Computed values

HSEsol run on manganese ditelluride (MnTe2) (P-3m1, no. 164), atomically thin sheet, 3 ML finished: computed electronic band gap = 0.00 eV
r²SCAN run on MgCdS2 (Cm, no. 8) finished: computed electronic band gap = 2.60 eV
HSE06 run on MgCd2Zn2S5(010) (Cm, no. 8), 7.9 Å thick film finished: computed electronic band gap = 3.29 eV
r²SCAN run on V4WRu (P4/mmm), (110) surface, 8.4 Å film finished: computed electronic band gap = 0.00 eV